Simulation summary

According to r²SCAN with HSE06 band edges, a substitutional nitrogen impurity at the oxygen site in Bi2WO6 (space group Pca21, No. 29) (at (0.23, 0.27, 0.85), Wyckoff 4a) (remark: further charges may be stable) has a ZPL energy for electron capture by the 0 charge state of 2.23 eV, a lattice relaxation energy for electron capture by the 0 charge state of 0.89 eV, a mean energy of the phonons coupled to electron capture by a center of charge 0 of 66 meV, a lower-bound Huang-Rhys factor for capture of an electron by the defect with charge 0 of 13.6, a configuration-coordinate crossing-point barrier for electron capture by the 0 charge state of 0.51 eV and an emission peak energy for radiative electron capture in charge state 0 of 1.34 eV. According to HSE06, a (110) slab of pyrochlore Mn2Sc2O7 (top layer a half-occupied layer of O, then a half-occupied layer of MnSc, a half-occupied layer of O and MnScO3, from the bulk band edges) has an E_vac − E_VBM of 7.5 eV.